According to hybrid DFT (HSE06), an ultrathin sheet of SnO (tin oxide) in Pca2_1 (2-layer slab) has an ionization energy of 5.60 eV. In experiments on SnO (P4/nmm), the ionisation energy is 4.65 eV (film, p-type, measured in air, photoelectron spectroscopy in air). According to HISS, the (11-20) surface of InVSe2 in P-6m2 (4.9 Å film) has an ionization energy of 5.41 eV. At the BEEF-vdW level, a Se4Sr5Te(001) slab in I4/m (t_film = 6.3 Å) shows an ionization energy of 4.85 eV. According to DFT (LDA), the (100) face of Cs2NiH4 (cesium nickel hydride) in I4/mmm (t_film = 12.2 Å) has an ionization energy of 2.85 eV. At the DFT (PBEsol) level, a GaS2SbTe(010) slab in Cc (t_film = 18.6 Å) shows an ionization energy of 5.27 eV. At the DFT (LDA) level, an ultrathin sheet of MoS3TeW in Pm (number of layers: 1) (remark: doubtful) shows an ionization energy of 5.23 eV. According to TASK, the point defect I_Br in a sheet of C3NH5Br (I doping level: 16.7%) (remark: doubtful) has an ionization energy of 6.80 eV. According to WC, the (110) face of Cs2NaScH6 (cesium sodium scandium hydride) in Fm-3m (t_film = 6.3 Å) has an ionization energy of 4.48 eV. According to r2SCAN+D3(BJ), the (001) face of CaV2O6 (calcium vanadium oxide) in C2/c (t_film = 11.1 Å) has an ionization energy of 7.08 eV. According to DFT (LDA), the (100) surface of Si2CSn in Fmm2 (16.5 Å film) has an ionization energy of 4.92 eV. According to HISS, the (11-20) face of KMg2Cd2As3 (potassium magnesium cadmium arsenide) in R-3m (t_film = 4.4 Å) has an ionization energy of 4.84 eV. According to AM05, the (11-20) face of Ga4AlP5 (gallium aluminum phosphide) in R3m (t_film = 3.8 Å) has an ionization energy of 5.56 eV. At the SG4 level, a sheet of MgBi2Te4 shows an ionization energy of 5.03 eV. According to vdW-DF-C09, an ultrathin sheet of Hf3S2Se6Ti in C2 (number of layers: 1) has an ionization energy of 5.76 eV. At the rev-vdW-DF2 level, an ultrathin sheet of orthorhombic S3Sb2 (number of layers: 1) shows an ionization energy of 5.61 eV. At the HISS level, an I4SeTl2(101) slab in I4/mmm (t_film = 5.9 Å) shows an ionization energy of 6.24 eV. According to DFT (LDA), the (110) surface of SrCO3 in Ama2 (5.4 Å film) has an ionization energy of 5.78 eV. According to r2SCAN+D3(BJ), the (001) face of CsTl2NbTe4 (cesium thallium niobium telluride) in I-42m (t_film = 13.5 Å) has an ionization energy of 5.45 eV. At the MGGAC level, an ultrathin sheet of GaS2 (gallium sulfide) in P-1 (3-layer slab) shows an ionization energy of 5.58 eV. At the hybrid DFT (HSE06) level, an ultrathin sheet of CrAlSe3 (chromium aluminum selenide) in P2_1/m (number of layers: 1) shows an ionization energy of 6.17 eV. At the DFT (PBEsol) level, the (11-20) surface of InAl3N4 in R3m (8.0 Å film) shows an ionization energy of 5.26 eV. At the DFT (LDA) level, a ClIPb(100) slab in P4/nmm (t_film = 11.8 Å) shows an ionization energy of 6.61 eV. At the TM level, the (010) surface of PbSnSSe in P21/m (6.3 Å film) shows an ionization energy of 4.48 eV. At the r2SCAN+D3(BJ)-ATM level, the point defect Sc_Bi^0 in a sheet of ScBiTe3 (scandium bismuth telluride) (35-atom simulation cell) (remark: doubtful) shows an ionization energy of 6.22 eV.